{"formula": "tetragonal BaNi₂P₄", "case": "structure optimized with r2SCAN", "xc": "r²SCAN with spin–orbit coupling + Boltzmann transport with a constant relaxation time", "remark": "the same calculation in r2SCAN missed its lab check on Hall coefficients for a constant mean free path", "ordinary RH (B ∥ a, B → 0, 295 K) [×10⁻¹⁰ m³/C]": 3.63, "low-field ordinary Hall coefficient RH at 295 K for B ∥ c [×10⁻¹⁰ m³/C]": 3.11, "direction-averaged initial slope dρ_H/dB of the ordinary Hall resistivity at 295 K (negative if electron-like) [×10⁻¹⁰ m³/C]": 3.46}
{"formula": "Heusler MgNi₂In", "case": "structure optimized with r2SCAN", "xc": "HSE06 + Boltzmann transport with a constant relaxation time", "remark": "the same calculation in r2SCAN missed its lab check on Hall coefficients for a constant mean free path; the mean Hall coefficient's sign depends on the scattering that is assumed", "ordinary low-field Hall coefficient RH at 295 K (negative for electrons) [×10⁻¹⁰ m³/C]": 0.223}